First-principles data

- Cs2NiO2 in I4/mmm: DFT-LDA largest local magnetic moment (spin contribution) 1.088 μB